Within r²SCAN with semicore states, an O atom (bonded to 2 In and 2 Ga at 1.88 to 2.35 Å) in amorphous In-Ga oxide (In:Ga = 1:1) (defect-free, quenched sample 6) (remark: such values missed their lab check; a learned potential made the glass) is found to have a nuclear quadrupole coupling constant C_Q of ¹⁷O of -2.12 MHz.

Dissolved Os in Ni3Si (space group Pm-3m) (rich limits set by the pure elements or spontaneous vacancies, ignoring other compounds) was studied in r²SCAN (remark: not checked against measurements; this route is in doubt), where its equilibrium activation energy for diffusion by the interstitial mechanism, relative to its most stable site (Ni-rich limit) equals 4.88 eV and its equilibrium activation energy for diffusion by the interstitial mechanism, relative to its most stable site (Si-rich limit) equals 5.46 eV.

The Al_Si–C_Si center in 4H-carborundum (4H polytype, charge 0, spin 1/2, on the quasi-cubic site of Si and the quasi-cubic site of Si, about C1 symmetry, nucleus: C with 4 Si at 1.88 to 1.90 Å, 2.99 Å from the atom with the most spin) was studied in DD-PBE0 on HSE06 geometries, where its isotropic ¹³C hyperfine coupling constant equals 7.79 MHz, its b(¹³C) (where A∥ = a + 2b) equals 8.82 MHz and its site spin magnetisation (Voronoi-cell integration) equals 0.078 electrons.

Within rev-vdW-DF2, the band of the Mo-O stretch of O bonded to Ir and Mo (one mode per cell) at the reacting site after the step MoO2Cl* → MoO2* + Cl* (earlier: MoO2Cl2 dissociates at its bond to Cl) on bare iridium (111) substrate (slab model with a cell area of 1.0 nm²) (remark: not checked against measurements; the product may have lower forms) is found to have an IR intensity per cell from the dynamic dipole normal to the surface of 0.1 km/mol.

Within r²SCAN+rVV10, an F atom (in F5W; bonded to W; F-W 1.85 Å; one of 3 alike) of reacted WF6 (split into F5W (on Ge and Si) and F (on Si)) on buckled-dimer Si0.5Ge0.5(100)p(2×2) surface without adsorbates (surface coverage 0.82 nm⁻²) (remark: one random arrangement of the alloy; other products may be lower) is found to have a z coordinate relative to the highest non-hydrogen atom of the slab without adsorbate of 1.7 Å.

the bottom Pt(111) / wurtzite Al0.67Sc0.33N (0001) / top Pd(111) capacitor at short circuit (8 cation planes thick, ordered alloy with zigzag chains of the rarer cation, fcc Pt and fcc Pd strained to fit the film, abrupt single-domain model, polarized toward the top interface, planes counted from the interface that the polarization points away from) was studied in r²SCAN+rVV10 (remark: not checked against measurements), where its local density of states at the Fermi energy in cation plane 1 equals 0.020 per eV per cation, its local density of states at the Fermi energy in cation plane 2 equals 0.0029 per eV per cation, its local density of states at the Fermi energy in cation plane 3 equals 0.00036 per eV per cation, its local density of states at the Fermi energy in cation plane 4 equals 9.6e-05 per eV per cation, its local density of states at the Fermi energy in cation plane 5 equals 0.00033 per eV per cation and its local density of states at the Fermi energy in cation plane 6 equals 0.00087 per eV per cation.

Within HSE06, the In_Ga–S_O center in β-gallia (space group #12) (charge +1, spin 1/2, on the O site with 3 Ga at a mean 1.91 Å and the Ga site with 6 O at a mean 2.00 Å, about C1 symmetry, nucleus: Ga with 3 O at 1.81 to 1.83 Å and 1 S at 2.23 Å, 2.23 Å from the atom with the most spin) (remark: this charge is never the stable one; the isotropic part lacks core polarization) is found to have an A_iso(⁶⁹Ga) of -38.7 MHz and an anisotropic part (A∥ − a_iso)/2 of the ⁶⁹Ga hyperfine interaction of -1.41 MHz.

Within HSE06, the Ag_Ta defect in orthorhombic tritantalum pentanitride (8f Wyckoff site, 6 N neighbours, mean distance 2.09 Å) (remark: less sure for a partly filled d or f shell) is found to have a charge-state transition level (3−/2+) referenced to the VBM of 1.46 eV, a charge-state transition level (3−/2+) under the CBM of 0.81 eV, a charge-state transition level (4−/3−) referenced to the VBM of 1.70 eV and a charge-state transition level (4−/3−) under the CBM of 0.57 eV.

An O atom (bonded to 2 Si at 1.61 to 1.62 Å with an angle of 130°; 4.6 Å from the defect's centre; 1.6 Å into the amorphous SiO2 from the interface) at an O vacancy (charge 0; 0.2 Å into the amorphous SiO2 from the interface) in a stack of SiO2/Si3N4 stack was studied in r²SCAN ΔSCF on HSE06 geometries (remark: atoms' shifts narrowly missed their lab check; one small model of the interface), where its ΔBE (O 1s, same atom, with defect minus without) equals -0.07 eV.

Within r²SCAN, the F_i defect in zirconium monocarbide (space group #225) (other low-energy position, F in place of a host C pushed off-site, F neighbors Zr ×6 and C ×1, F offset 0.21 Å from the nearest regular C lattice site) is found to have a d_min(F-Zr) of 2.36 Å and a d_min(F-C) of 2.61 Å.

V_O near the SiO2/Si(001) interface (3.1 Å deep in the a-SiO2 layer measured from interface 2, bonded to 2 Si) was studied in HISS (remark: one site in one model; one charge is only metastable; the carrier is trapped on other atoms nearby; its rebonding leaves an atom further out short of a bond; the defect moves or rebonds away from this site; not converged with the cell's size; the same calculation in HSE06 missed its lab check), where its (+2/+1) charge transition level above the Si VBM equals -0.41 eV.

interstitial hydrogen near the interface between Al2O3 and Si(001) (0.2 Å into the amorphous Al2O3 from interface 1, the upper (001) face of Si against Al2O3, bonded to 1 O at charge +1, bonded to 1 Si at charge -1) was studied in HISS (remark: one site in one model; a metastable level in HSE06; its rebonding leaves an atom further out short of a bond; the same calculation in HSE06 missed its lab check), where its (0/-1) charge transition level above the Si VBM equals 0.77 eV.

Within DD-r²SCAN + one-dimensional multiphonon theory with HSE06 coupling, the W_C defect in cubic diamond (carbon) (net magnetization 0 μB (q = +2), 1 μB (q = +1)) (remark: such values missed their lab check badly, and real capture can be far faster) is found to have a hole capture cross section by direct multiphonon emission at 300 K for the defect in charge state +1 of 3.5e-23 cm².

Within r²SCAN+rVV10, one S atom interacting with a free-standing 1H-WSe2 monolayer containing one V_Se on its top face (arriving from the lower side, at its landing site) is found to have a guest z-position relative to the sheet's mid-plane, positive upward of -3.77 Å, a S Bader charge of -0.42 e, a local magnetic moment of S (PAW sphere) of 0.00 μ_B, a distance from the guest S to the nearest Se atom in the sheet of 2.09 Å, a largest shift in position of a sheet atom of 0.15 Å and a net magnetic moment of 0.00 μ_B.

Within CCSD(T)//ωB97X-D3(BJ), gaseous ZrCl2(OMe)2 (name: dichlorodimethoxozirconium) (remark: not checked against measurements) is found to have an ionisation energy (vertical) of 10.88 eV, an adiabatic ionisation energy of 10.16 eV, an EA_ad of 0.41 eV and a first VDE of the corresponding monoanion of 1.67 eV.

Within rev-vdW-DF2, solid Pb(C12H28NP2Se2)2 (C12H28NP2Se2 has SMILES CC(C)P(=[Se])(N=P([Se-])(C(C)C)C(C)C)C(C)C) (crystalline molecular solid, C2/c symmetry, primitive-cell Z = 4) is found to have a dens. of 1.882 g/cm^3 and a cell edge length parallel to the unique axis of 9.401 Å.